At the DFT-r2SCAN level, Hg substituting for Ge in rutile germanium(IV) oxide (net magnetization 2 μB (q = 0), 1 μB (q = -1)) (remark: such energies were too low in their lab check) shows a vertical emission energy for radiative capture of an electron by the defect in charge state 0 of 0.70 eV, a vertical excitation energy from the defect level to the CBM, initial charge state -1 of 2.20 eV, a vertical transition energy for radiative hole capture, initial charge state -1 of 0.30 eV and a vertical optical transition energy for hole ionization at q = 0 of 1.80 eV. At the DD-r2SCAN level, the complex formed by interstitial H and La substituting for Al in sapphire (aluminum(III) oxide) (minimum-energy configuration at every charge state) (remark: not checked against measurements) shows a lowest principal elastic dipole moment at charge +1 and EF = Ev (positive sign: defect expands the lattice) of 30.9 eV, a second-largest principal value of the elastic dipole tensor Pij at q = +1 with the Fermi level at the valence band edge (positive sign for expansion) of 36.9 eV and a maximum eigenvalue of the elastic dipole tensor Pij for q = +1 and EF = E_VBM (positive = expansive) of 40.5 eV. According to r2SCAN on HSE06 geometries, W substituting for Ga in InGaZnO4 (indium gallium zinc oxide) in P2/m (Ga and Zn ordered in rows, charge +1, spin 1, about Cs symmetry, nucleus: W with 5 O at 1.88 to 2.14 Å, part of the defect and with the most spin) (remark: transition-metal guests' couplings missed their lab check; the orbital term is left out, and may be large; the isotropic part lacks core polarization; in a test radical the isotropic part was over 25% off the all-electron value) has a ¹⁸³W anisotropic HFCC (A∥ − A_iso)/2 of 13.4 MHz. According to ωB97M-V//r2SCAN+rVV10, atomic N adsorbed on hydroxylated monoclinic ZrO2(-111), with 2.3 terminal OH, 2.3 bridging OH and 2.3 H2O per nm² (coverage 0.75 per nm², reacted: NOH2 (with H2O from the surface, on Zr)) (remark: not checked against measurements; other products may be lower) has an E_ads for reactive adsorption from the gas phase (negative if exothermic) of -1.83 eV. At the DFT-HSE06 level, the complex formed by a native N interstitial and B substituting for Al in wurtzite aluminium nitride in P6_3mc (charge +2, spin 1/2, about Cs symmetry, nucleus: Al with 4 N at 1.85 to 1.94 Å, 2.74 Å from the atom with the most spin, mean of 2 alike) (remark: the isotropic part lacks core polarization) shows a ²⁷Al principal hyperfine constant Aii (smallest in magnitude) of 35.9 MHz, an intermediate-magnitude principal component of A(²⁷Al) of 36.4 MHz and an aluminum-27 A-tensor principal value with the largest magnitude of 48.2 MHz. According to binary-encounter-Bethe (BEB) theory on G0W0 levels//ωB97X-D3(BJ), gaseous PtCl(CO) (name: carbonylchloroplatinum) (remark: not checked against measurements) has an electron-impact TICS at 12 eV of 0.630 Å², an electron-impact TICS at 15 eV of 2.38 Å², an electron-impact TICS at 20 eV of 5.13 Å², an electron-impact TICS at 30 eV of 9.03 Å², an electron-impact TICS at 50 eV of 12.2 Å² and an electron-impact TICS at 70 eV of 12.9 Å². At the HSE06 ΔSCF on r2SCAN geometries level, an O atom (neighbours Zn at 1.95 Å (which has 4 O), Zn at 2.05 Å (5 O), In at 2.14 Å (4 O), In at 2.27 Å (6 O); 1.93 Å from the defect) at an O vacancy (charge +2; the missing O was bonded to 1 In and 3 Zn; nearest metals Zn at 2.3 Å, In at 2.3 Å, Zn at 2.6 Å, Zn at 2.7 Å and Zn at 2.7 Å) in amorphous InZnO_x (In/Zn = 1/3) (remark: not checked against measurements; a learned potential made the glass; without the cell's charged background, about 0.2 eV higher per unit of positive charge) shows an O 1s chemical shift in binding energy, referenced to the average of all O sites in the defect-free film of 0.38 eV. At the transition-state theory on RPBE//r2SCAN+rVV10 level, the etch step CHF3(g) → CHF2 (on 1 O and 1 Ti) + F (on 1 Ti) (CHF3 breaking its C-F bond) on tetragonal SrTiO3(001) (clean, TiO2-terminated) (in-plane supercell area: 1.21 nm2) (remark: not checked against measurements) shows a log10 of the reaction rate per free site (s⁻¹) from the gas at 1 Torr and 25 °C of -26.4, a log10 of the reaction rate per free site (s⁻¹) from the gas at 1 Torr and 250 °C of -14.5 and a log10 of the reaction rate per free site (s⁻¹) from the gas at 1 Torr and 600 °C of -8.0. At the PBEsol on r2SCAN+rVV10 geometries level, perovskite SrHfO3 with 2 Nd for Sr and 1 Sr vacancy in 8 formula units (lowest arrangement found, stress-free, space group Pm, pseudocubic axes a ≤ b ≤ c) (remark: not checked against measurements) shows an average neodymium Born charge along a of 4.10 e, a site-averaged b-axis Born effective charge of neodymium of 3.66 e, a mean Z*cc(Nd) of 3.79 e, an average strontium Born charge along a of 2.46 e, a site-averaged b-axis Born effective charge of strontium of 2.49 e and a mean Z*cc(Sr) of 2.58 e. At the DFT-r2SCAN level, an O atom (bonded to 2 In and 1 Zn at 1.84 to 2.04 Å) in amorphous In-Ga-Zn oxide (In:Ga:Zn = 3:1:1) (defect-free, quenched sample 8) (remark: such values missed their lab check; a learned potential made the glass) shows a C_Q(¹⁷O) of 5.41 MHz and an electric-field-gradient (EFG) asymmetry η of 0.10. At the r2SCAN+rVV10 level, the etch step (*N)2SiF2 + HF(g) → (*N)SiF3 + *NH (HF breaking the Si-N back bond, with a neighbouring group of the surface as the proton's relay; once the site has reacted with 1 HF) on β-Si3N4(10-10) slab capped with 4.5 NH2/nm² and 4.5 NH/nm² (lateral cell size: 1.32 nm²) (remark: this method missed its lab check on barriers) shows an E(TS) − E(adsorbed reactants) of 1.49 eV, a transition state energy ETS referenced to the free reactants of 0.56 eV and a reverse barrier of 1.68 eV. According to r2SCAN ΔSCF on HSE06 geometries, a Ga atom (bonded to 5 O at 1.86 to 2.04 Å; 2.8 Å from the defect's centre; 1.0 Å into the amorphous InGa3Zn2O8 from the interface) at interstitial O (charge 0; 0.9 Å into the amorphous InGa3Zn2O8 from the interface) in a stack of amorphous Al2O3 film on amorphous InGa3Zn2O8 (remark: atoms' shifts narrowly missed their lab check; one small model of the interface) has a gallium 2p binding energy minus its average over the interior of the amorphous InGa3Zn2O8 lacking the defect of 0.35 eV. According to DFT-PBEsol, the amorphous phase of Ti72Al18C10 (from a melt-quench simulation) (remark: a learned potential made the glass) has a typical dNN(C–C) of 3.54 Å, a typical C–Al distance (closest Al to each C) of 3.43 Å, a typical C–Ti distance (closest Ti to each C) of 2.06 Å, a typical dNN(Al–Al) of 2.69 Å, a typical Al–Ti distance (closest Ti to each Al) of 2.67 Å and a typical dNN(Ti–Ti) of 2.65 Å. At the rev-vdW-DF2 level, solid Ga(C19H36N3)Cl2 (C19H36N3 has SMILES CC(C)N(C(=NC1CCCCC1)[N-]C1CCCCC1)C(C)C) (hypothetical C2/c molecular crystal with 2 formula units in the primitive cell, packing taken from the Al analog) (remark: this method missed its lab check on differences between like compounds; this functional's sublimation energies depend on the pseudopotentials) shows a static sublimation energy without vibrational contributions of 158.4 kJ mol⁻¹, a sublimation enthalpy at 298 K from the static energy with a −2RT correction of 153.5 kJ mol⁻¹, a rigid-molecule static sublimation energy (in-crystal molecular geometry) of 163.9 kJ mol⁻¹ and a conformational energy change from the in-crystal to the relaxed gas-phase geometry of -5.5 kJ mol⁻¹. According to DFT-r2SCAN, the complex formed by N substituting for P and Be substituting for In in zinc-blende indium monophosphide (charge +2, Cs symmetry, local vibrational mode: the 8th highest of 9 found about its light atoms, in a phonon gap) (remark: its lab check passed, but had no case like this) has a harmonic vibrational frequency of 209 cm^-1 and a harmonic vibrational frequency with the defect's ¹⁴N replaced by ¹⁵N of 207 cm^-1. According to DD-r2SCAN + one-dimensional multiphonon theory with HSE06 coupling, N on O's site in anatase TiO2 in I41/amd (net spin 1 μB at charge +6 and 0 μB at charge +5, in a metastable form at charge +5) (remark: it has rearranged away from the named sites; one charge is never the lowest (negative U); an unsure charge correction; the host also self-traps holes; from an extrapolated curve; such values missed their lab check badly, and real capture can be far faster) has a hole capture cross-section σp at 300 K via direct multiphonon emission, defect charge q = +5 before capture of 8.1e-19 cm². At the rev-vdW-DF2 level, the surface reaction CH3CH2OH* → CH3CHOH* + H* over Ru(0001) at a chd coverage of 1.9 per nm² (1.59 nm² cell, chd: 1,3-cyclohexadiene) (remark: not checked against measurements) shows a ΔE_rxn (species adsorbed separately) of -0.20 eV. According to rev-vdW-DF2, the band of the antisymmetric N-C stretch of CH3 bonded to N (one mode per cell) at the reacting site after the step SiMe3(NMe2) → SiMe3* + NMe2* on bare MgO(100) surface (slab model with a cell area of 1.4 nm²) (remark: such values missed their lab check in r2SCAN+rVV10; the product may have lower forms) has a harmonic frequency of 1133 cm^-1. According to RPBE at r2SCAN's lattice, the complex formed by a vacancy on the Zn sublattice and Al substituting for Zn in wurtzite zinc monoxide (charge -1, C1 symmetry, local vibrational mode: the 2nd highest of 7 found about its light atoms, mainly a stretch of O-Al) (remark: its lab check passed, but had no case like this; the defect has a further local mode, which wasn't calculated) has a harmonic vibrational frequency of 680 cm^-1. According to DFT-PBEsol, diffusion of the pair of substitutional Ti and a vacancy on Ni sites in bulk MnP-type NiSi (remark: not checked against measurements) has an activation barrier for migration of 2.31 eV. According to optB88-vdW on rev-vdW-DF2 geometries, an ordered monolayer of the carboxylic acid C5H10O2 (R-COOH → RCOO* + ½ H2, R = butyl) on clean rhodium (111) surface (surface density 4.6 molecules per nm², 2 in each cell) (remark: this kind of calculation missed its lab check; such changes were mostly too negative; noisy by about 0.05 eV) has a coating-induced work function change of -1.62 eV. According to ωB97M-V//ωB97X-D3(BJ), the gas-phase dissociative ionization e⁻ + Hf(NMe2)3(OAc) → Hf(NMe2)3 + OAc⁺ (rearranged) + 2 e⁻ (remark: not checked against measurements) has a 0 K thermochemical limit for the reaction of 13.64 eV. At the DFT-HSE06 level, Al on Zr's site next to interstitial H in HfZrO4 in Pc (polar orthorhombic phase, Hf and Zr in alternate (001) planes, charge -1, spin 1/2, about C1 symmetry, nucleus: O with 1 H at 0.98 Å, 1 Al at 1.94 Å, 1 Zr at 2.39 Å and 1 Hf at 2.40 Å, 2.39 Å from the atom with the most spin) (remark: this charge is never the stable one) shows a smallest-magnitude principal value of the ¹⁷O hyperfine tensor of -22.0 MHz, an intermediate-magnitude principal value of the ¹⁷O hyperfine tensor of -22.3 MHz, a ¹⁷O principal hyperfine coupling constant (largest in magnitude) of -24.3 MHz and a core-polarisation term of the isotropic ¹⁷O HFCC of -0.52 MHz. At the ωB97X-D3(BJ) level, the gas-phase abstraction Ti(N(CH3)2)3Cp + CH3 → Ti(CH3NCH2)(N(CH3)2)2Cp + CH4 shows a length of the first reactant's carbon–hydrogen bond undergoing reaction of 1.11 Å, a first-reactant Mayer bond order for the C–H bond that undergoes reaction of 0.95, a q(Ti) (Hirshfeld, reactant 1) of 0.44 e and a Hirshfeld charge of the reaction-site C atom in the first reactant of -0.07 e. At the ωB97M-V/SMD//B3LYP-D4 level, the second transition state in the aqueous cleavage of the V-O bond of VO(OH)2-OVO(OH)2 (a cluster model of V2O5) by HF (3 further explicit waters, etchant at 1 mol/L, a path on which the metal first binds the new group; at this point: H transfer) shows a Wiberg bond index (WBI) for the V-O bond to the departing group of 0.62, an IAO charge on the central V atom of 1.50 e and a partial charge on the leaving oxygen from intrinsic atomic orbital analysis of -0.80 e. According to PBEsol ΔSCF on HSE06 geometries, an added F atom (bonded to 1 Si at 1.67 Å and 1 Hf at 2.66 Å with an angle of 119°; 0.5 Å into the amorphous HfO2 from the interface) at an O vacancy with added F (charge +1; 0.5 Å into the amorphous HfO2 from the interface) in a stack of (001)Si/HfO2 structure (remark: atoms' shifts narrowly missed their lab check; one small model of the interface) has a F 1s peak position in binding energy (zero at the Si VBM, one-point experimental calibration) of 686.33 eV. According to DFT-PBEsol, Si diffusion along the Σ19 (116)[1-10] symmetric tilt grain boundary in bcc Mo (remark: the same calculation in r2SCAN missed its lab check; may depend on the cell's width) has an activation enthalpy of diffusion in the [33-1] direction, including any defect formation enthalpy of 3.83 eV, a minimum activation energy over directions, referenced to bulk diffusion of -2.56 eV and a ΔQ + E_seg for the direction of lowest activation energy, with ΔQ = Qgb − Q_bulk of -4.08 eV. According to rev-vdW-DF2, substitutional Hf on the Mo site with an adjacent H adatom in freestanding single-layer 2H-MoTe2 (remark: the same atoms are lower as another defect; not checked against measurements) has a formation energy when neutral (from hcp Hf, H2 gas and bcc Mo) of -0.11 eV. At the LAK on r2SCAN geometries level, an O atom (bonded to 2 In and 2 Ga; 3.51 Å from the defect) at interstitial H (charge +1; as a hydroxyl; nearest metals Ga at 2.4 Å, Ga at 2.5 Å, Ga at 2.6 Å, In at 2.8 Å and Zn at 2.8 Å) in amorphous In-Ga-Zn-O (In:Ga:Zn = 2:3:1) (remark: such values missed their lab check; a learned potential made the glass) shows a C_Q(¹⁷O) of 2.01 MHz. At the RPBE on r2SCAN+rVV10 geometries level, a polar orthorhombic Hf0.5Zr0.5O2(111) thin film (space group Pca2_1) with iridium (111) top and bottom electrodes shorted together (6 cation planes thick, ordered alloy, fcc Ir strained to fit the film, abrupt single-domain model, polarization counted from cubic fluorite, with 1/2 F added for each outermost cation at its top interface) (remark: not checked against measurements; such voltages were far off in lab checks, mostly with the wrong sign) shows a built-in voltage Vbi (top minus bottom electron barrier, D = 0) of 0.13 V. At the r2SCAN on HSE06 geometries level, C on N's site next to a vacancy of B in BN in F-43m (charge 0, spin 1, about C3v symmetry) (remark: such values missed their lab check; not corrected for spin contamination) shows a spin-spin dipolar zero-field splitting parameter D of 4788 MHz and a spin-spin ZFS parameter abs(ESS) of 0.00 MHz. At the DFT-r2SCAN level, O at the Σ5 (210)[001] symmetric tilt grain boundary in bcc W (solute in interstitial positions, 1.11 per nm² of boundary area) shows a shortest oxygen-tungsten distance of 2.04 Å, a net atomic charge of the O solute from Bader analysis of -1.30 e and an expansion normal to the boundary relative to the clean boundary of 0.05 Å.